Compound; Symmetry; Case; Method; Electron band mass [m₀]
Ag2SnCl6; Fm-3m; -; GGA-PBEsol; 0.45
anti-Ruddlesden-Popper OP2Sr4; I4/mmm; ε_biax = +4.5% in the (001) plane; revPBE+D3(BJ); 0.33